First-principles data

CaIr$_2$P$_2$ (space group P3$_2$21) / HSE06 hybrid DFT / computed direct gap E$_g$^dir 0.72 eV
LiNdO2 (space group P21/c), temperature: 300, carriers: electrons, doping: 19 / r2SCAN meta-GGA / AMSET electron mobility along the second-best axis at room temperature 18 cm²/Vs / fraction of electron scattering due to polar phonons in the pure crystal at room temperature 98 % / electron POP scattering rate at room temperature (undoped crystal) 65.0 per ps / μ$_n$ from AMSET at room temperature and 10¹⁹ electrons/cm³ 19 cm²/Vs / electron conductivity σ$_n$ at room temperature (10¹⁹ electrons/cm³, AMSET) 30 S/cm / n-type PF_max at room temperature (AMSET, best axis) 15.2 μW/(cm K²)